Computed values

KTaTe₂ (101̄2) [P6₃/mmc] / r2SCAN+rVV10 / work function: 3.17 eV
Pt₈Cu (411) [I4/mmm] / r2SCAN / work function: 5.51 eV